compound & symmetry & case & method & density of states within about 0.2 eV of the Fermi energy [states/eV per atom] & strain energy E$_{s}$ [meV per atom] & average in-plane stress (tensile positive) [GPa] \\
\hline
Ni$_{2}$GeSi & No. 26 & +3% (001) biaxial strain, out-of-plane dimension fixed & PBE+rVV10L & 0.344 & 21.86 & 8.602 \\